{"compound": "Ba2Pt6ZnAs", "space_group": "C2/m, No. 12", "method": "r²SCAN", "permittivity at 633 nm (ε1)": 6.3, "permittivity at 633 nm (ε2)": 20}
{"compound": "La4BiTe2S", "space_group": "P2/m", "method": "r²SCAN+rVV10", "states at the Fermi level per eV per atom of its element (S 3p)": 0.034}